According to PBEsol, BaPtSi3 (I4mm, tetragonal) (remark: without LO-TO splitting) has a highest phonon wavenumber at q = 0 (without LO–TO splitting) of 342 cm^-1.